compound & symmetry & method & remark & net magnetic moment μ [μB per atom] \\
\hline
hexagonal HS2Ta & P6_3/mmc & r2SCAN+D3 & - & 0.0 \\
Cu2MgO4 & I41/a & r2SCAN+rVV10 & - & 0.0 \\
triclinic CoF6Mn & P-1 & r2SCAN+U & - & 0.0 \\
rhombohedral AlInNi3Se2 & R-3m & r²SCAN & the magnetic order is undecided & 0.1 \\
tetragonal AgF6Os & P4_2/mcm & r²SCAN & the magnetic order is undecided & 0.4 \\
RbKO & R-3m & r²SCAN & - & 0.0 \\
orthorhombic CrMn4S5 & Cmc2_1 & r2SCAN+rVV10 & - & 0.0 \\
monoclinic Cl14Pd5 & C2/m & r²SCAN & - & 0.0 \\
monoclinic Al2O5Si & C2/c & r²SCAN & - & 0.0 \\
orthorhombic AgCrKO4 & Imma & r2SCAN+U & - & 0.0 \\
cubic AcBiO6Ra2 & Fm-3m & GGA-PBEsol & - & 0.0 \\
cubic Mn7O12Y & Im-3 & r²SCAN & - & 1.4 \\
tetragonal Cl4HgPb & I4_1/a & HSE06+D3 & - & 0.0 \\
trigonal AlBe2Mn3 & P-3m1 & r²SCAN & - & 0.0 \\
hexagonal FeNiSi & P6_3/mmc & r2SCAN+rVV10 & - & 0.0 \\
Cs2PbLa2S5 & R3m & r2SCAN+rVV10 & - & 0.0 \\
LaBe13 & Fm-3c & r2SCAN+rVV10 & - & 0.0 \\
Y3Au2 & P4/mbm & GGA-PBE & - & 0.0 \\
LiCr2F6 & P42nm & r²SCAN & - & 0.8 \\
elpasolite F6FeK2Na & - & r2SCAN+U & - & 0.0 \\
orthorhombic CuK2O3 & Cmc2_1 & r²SCAN & - & 0.5 \\
CeRh4In3 & Cmmm & GGA-PBE & - & 0.0 \\
tetragonal As2LuNi2 & I4/mmm & r²SCAN & - & 0.0 \\
orthorhombic B2F2O3Sr & P2_12_12_1 & r²SCAN & - & 0.0 \\